Simulation summary

When an ordered monolayer of the phosphonic acid C12H24F3O3P (R-PO(OH)2 → RPO3H* + H*, R = 12,12,12-trifluorododecyl, H* on a surface anion) on bare anatase TiO2(101) (3.45 molecules per nm², 2 per cell) is calculated with rev-vdW-DF2, the n(gauche) for the tail bonds is 0 per cell, the average number of bonds formed with the substrate is 1.5 per molecule and the mean d(O_mol–Ti_surf) is 2.00 Å. We ran rev-vdW-DF2 on an ordered monolayer of the amine C4H11N (R-NH2 → RNH2*, R = butyl) on bare Ir(111) (3.93 molecules per nm², 1 per cell) and found that its n(gauche) for the tail bonds is 0 per cell, its average number of bonds formed with the substrate is 1 per molecule and its d(N_mol–Ir_surf) is 2.18 Å. We ran rev-vdW-DF2 on an ordered monolayer of the alkyne C12H5F17 (R-C≡CH → RCC* + ½ H2, R = 1H,1H,2H,2H-perfluorodecyl) on Al(111) (clean surface) (areal density 2.42 nm⁻², 1-molecule supercell) and found that its n(gauche) for the tail bonds is 0 per cell, its average number of bonds formed with the substrate is 2 per molecule and its mean d(C_mol–Al_surf) is 2.15 Å. When an ordered monolayer of the carboxylic acid C12H24O2 (R-COOH → RCOO* + H*, R = undecyl, H* on a surface anion) on bare AlN(10-10) (3.24 molecules per nm², 1 per cell) is calculated with rev-vdW-DF2, the n(gauche) for the tail bonds is 0 per cell, the average number of bonds formed with the substrate is 2 per molecule and the mean d(O_mol–Al_surf) is 1.89 Å. We ran rev-vdW-DF2 on an ordered monolayer of the phosphonic acid C10H6F17O3P (R-PO(OH)2 → RPO3H* + ½ H2, R = 1H,1H,2H,2H-perfluorodecyl) on bare RuAl(110) (2.66 molecules per nm², 1 per cell) (remark: r2SCAN+rVV10's magnetism here may be an artefact) and found that its n(gauche) for the tail bonds is 0 per cell, its average number of bonds formed with the substrate is 2 per molecule and its mean d(O_mol–Al_surf) is 1.91 Å. We ran rev-vdW-DF2 on an ordered monolayer of the thiol C18H38S (R-SH → RS* + ½ H2, R = octadecyl) on bare ZrN(100) (3.18 molecules per nm², 1 per cell) and found that its n(gauche) for the tail bonds is 0 per cell, its average number of bonds formed with the substrate is 2 per molecule and its mean d(S_mol–Zr_surf) is 2.75 Å. When an ordered monolayer of the amine C12H27N (R-NH2 → RNH2*, R = dodecyl) on bare tetragonal W₂N(001), of the β-Mo₂N type (areal density 3.64 nm⁻², 2-molecule supercell) is calculated with rev-vdW-DF2, the n(gauche) for the tail bonds is 0 per cell, the average number of bonds formed with the substrate is 1 per molecule and the mean d(N_mol–W_surf) is 2.26 Å. We ran rev-vdW-DF2 on an ordered monolayer of the carboxylic acid C19H38O2 (R-COOH → RCOO* + ½ H2, R = octadecyl) on bare θ-TaN(0001), ending in Ta (3.84 molecules per nm², 2 per cell) (remark: a carboxylate has bent over, and binds through its carbon too; a packing with broken molecules is lower, so the layer may not last) and found that its n(gauche) for the tail bonds is 0 per cell, its average number of bonds formed with the substrate is 9 per molecule, its mean d(O_mol–Ta_surf) is 2.28 Å and its mean d(C_mol–Ta_surf) is 2.47 Å. When an ordered monolayer of the alcohol C12H26O (R-OH → RO* + ½ H2, R = dodecyl) on bare TiN(100) surface (areal density 3.2 nm⁻², 2-molecule supercell) is calculated with rev-vdW-DF2, the n(gauche) for the tail bonds is 0 per cell, the average number of bonds formed with the substrate is 1 per molecule and the mean d(O_mol–Ti_surf) is 1.85 Å. We ran rev-vdW-DF2 on an ordered monolayer of the phosphonic acid C10H6F17O3P (R-PO(OH)2 → RPO3H* + ½ H2, R = 1H,1H,2H,2H-perfluorodecyl) on Ni(111) (clean surface) (areal density 2.4 nm⁻², 1-molecule supercell) and found that its n(gauche) for the tail bonds is 0 per cell, its average number of bonds formed with the substrate is 2 per molecule and its mean d(O_mol–Ni_surf) is 1.97 Å. When an ordered monolayer of the thiol C10H5F17S (R-SH → RS* + H*, R = 1H,1H,2H,2H-perfluorodecyl, H* on a surface anion) on bare La₂O₃(0001) in its hexagonal polymorph (areal density 2.99 nm⁻², 2-molecule supercell) is calculated with rev-vdW-DF2 (remark: includes a rearrangement of the surface), the n(gauche) for the tail bonds is 0 per cell, the average number of bonds formed with the substrate is 2.5 per molecule and the mean d(S_mol–La_surf) is 3.07 Å. We ran rev-vdW-DF2 on an ordered monolayer of the thiol C11H24S (R-SH → RS* + H*, R = undecyl, H* on a surface anion) on bare rutile SnO2(110) (2.33 molecules per nm², 1 per cell) (remark: sensitive to the slab's thickness) and found that its n(gauche) for the tail bonds is 0 per cell, its average number of bonds formed with the substrate is 1 per molecule and its d(S_mol–Sn_surf) is 2.51 Å. When an ordered monolayer of the thiol C6H5F9S (R-SH → RS* + ½ H2, R = 1H,1H,2H,2H-perfluorohexyl) on bare Cu(100) (2.25 molecules per nm², 1 per cell) is calculated with rev-vdW-DF2 (remark: without the metal adatoms that real thiolates bind), the n(gauche) for the tail bonds is 0 per cell, the average number of bonds formed with the substrate is 4 per molecule and the mean d(S_mol–Cu_surf) is 2.33 Å. We ran rev-vdW-DF2 on an ordered monolayer of the alcohol C4H10O (R-OH → RO* + ½ H2, R = butyl) on Pt(111) (clean surface) (areal density 4.28 nm⁻², 2-molecule supercell) and found that its n(gauche) for the tail bonds is 1 per cell, its average number of bonds formed with the substrate is 1 per molecule and its mean d(O_mol–Pt_surf) is 2.01 Å.